First-principles data

When Ag₂ZnSiTe₃S (space group Cm) is calculated with r²SCAN, the B_0 is 50 GPa. We ran r²SCAN on Ti6HgTl (space group Pm-3) and found that its B_0 is 116 GPa. We ran r²SCAN on YFe2Ge2 (space group I4/mmm) and found that its B_0 is 113 GPa. We ran r²SCAN on Ta₂As₄O₁₅ (space group P2₁) and found that its B_0 is 35 GPa. When Mg24Ni7PdO32 (space group Pm-3m) is calculated with r²SCAN+U, the B_0 is 177 GPa. When Na2Zn2Si2O7 (space group Ama2) is calculated with r²SCAN, the B_0 is 71 GPa. We ran r²SCAN on Sc₂ZrTe₄ (space group C2/m) and found that its B_0 is 52 GPa. We ran r²SCAN on Sc2HfO5 (space group Cmcm) and found that its B_0 is 170 GPa. We ran r²SCAN on mercury(II) metavanadate (HgV₂O₆) (space group Pbcn) and found that its B_0 is 125 GPa. When CaPtGa₃ (space group I4mm) is calculated with r²SCAN, the B_0 is 83 GPa. When Ba₃La₂(CO₃)₅F₂ (space group C2/m) is calculated with r²SCAN, the B_0 is 73 GPa. When Ca₃Au₂Cd₃ (space group P6̄2m) is calculated with r²SCAN, the B_0 is 47 GPa.